DFT results

formula	space group	system	functional	remark	result
double perovskite barium indium tantalate	-	W dopant on a Ta site	r²SCAN with HSE06 band edges	further charges may be stable	emission linewidth at 300 K for hole capture by the 0 charge state 0.66 eV
TlPbIrO4	Imma	-	r2SCAN	-	unsigned quadrupole coupling constant (QCC) of Ir 141 MHz; highest NQR transition frequency for Ir 72.7 MHz
LaFeSi2	Cmcm	neutral La vacancy, La-rich	r2SCAN	-	formation energy of the unrelaxed defect 4.64 eV
Ba2MgB6O12	R-3	at 600 K	r2SCAN	-	four-phonon percentage of the total scattering rate of heat-carrying phonons 11; 100 × κC/(κP + κC) 21